DFT results

Compound  Space group  System  Functional  Remark  A_iso(¹¹⁵In) [MHz]  ¹¹⁵In dipolar hyperfine coupling T (A∥ = A_iso + 2T) [MHz]
bixbyite indium oxide  Ia-3  In-site Ga neighboring In-site Mg, charge 0, spin 1/2, on the In site with 6 O at a mean 2.18 Å and the In site with 6 O at a mean 2.19 Å, about C1 symmetry, nucleus: In with 6 O at 2.18 to 2.20 Å, 3.78 Å from the atom with the most spin  r²SCAN on HSE06 geometries  a lower, rearranged state exists; the isotropic part lacks core polarization  -35.6  -0.78